DFT results

orthorhombic TiSe (space group Pnma), ε = +2.4% along [100], all other strain components zero
functional: PBEsol
calculated energy gap: 0.00 eV

tetragonal NiSbO3 (space group P4mm)
functional: rev-vdW-DF2
ΔHf: -1.06 eV per atom

monoclinic Sc2InAl3Mg3O12 (space group Cm), +1.5% biaxial strain in (001), no Poisson relaxation
functional: r²SCAN
mean NN distance: 1.944 Å
distance from oxygen to the closest atom in its first coordination shell: 1.847 Å
distance from O to its farthest first-shell neighbor: 2.207 Å

tetragonal In4AlPSb4 (space group P4mm)
functional: PBEsol
ΔHf: 0.11 eV per atom

trigonal InGaAsSb (space group P3m1), using the InAlAsSb cell parameters
functional: PBE
mean NN distance: 2.595 Å
mean bond length between the Ga site and its 4 nearest neighbours: 2.642 Å

hexagonal WCrAlC (space group P63mc)
functional: r²SCAN
ΔHf: -0.06 eV per atom

monoclinic Ta2Ru2RhCo3 (space group C2/m)
functional: PBEsol
ΔHf: -0.24 eV per atom

monoclinic ZrTaVSi6 (space group P2)
functional: r²SCAN
density of states within about 0.2 eV of the Fermi energy: 0.249 states/eV per atom

Sc3Al2InN6 (space group C2/m)
functional: r²SCAN
remark: doubtful: it includes the strain energy of another functional's geometry
ΔHf: -1.41 eV per atom

zinc-blende AlAs (space group F-43m), -2% (001) biaxial strain
functional: PBE+D3
E_strained − E_unstrained: 6.529 meV/atom
mean in-plane stress σ∥ (positive = tensile): -2.277 GPa

orthorhombic MnFe3 (space group Cmmm)
functional: MEAM (force field)
lowest Γ-point phonon frequency excluding acoustic modes (imaginary reported as negative): 88.61 cm^-1

orthorhombic Cu4Ag2GaSn (space group Amm2), +1% (010) biaxial strain
functional: r2SCAN+rVV10
density of states within about 0.2 eV of the Fermi energy: 0.257 states/eV per atom

rhombohedral LiInO2 (space group R-3m), +1.5% strain applied along the [0001] axis
functional: PET-OMAD-S (machine-learned potential)
remark: without LO-TO splitting
highest optical phonon frequency at Γ: 470 cm^-1

AlVAs2I2 (space group Amm2), -3% uniaxial strain along [100]
functional: PBE+D3(BJ)
density of states within about 0.4 eV of the Fermi energy: 0.486 states/eV per atom
largest local magnetic moment (spin contribution): 2.303 μB
E_strained − E_unstrained: 4.084 meV/atom
tension-positive uniaxial stress: -1.808 GPa

tetragonal Li2CdSiS4 (space group I-4)
functional: PBEsol+D3(BJ)
ΔHf: -1.07 eV per atom

orthorhombic Ba2SrSn3O9 (space group Cmmm)
functional: rigid-ion Morse (force field)
shear modulus (VRH average): 91.69 GPa
E_Hill: 229.5 GPa
ν_VRH: 0.252
longitudinal sound velocity vl (polycrystalline): 6.332 km/s
aggregate shear-wave velocity VS: 3.647 km/s
ΘD (elastic): 502.1 K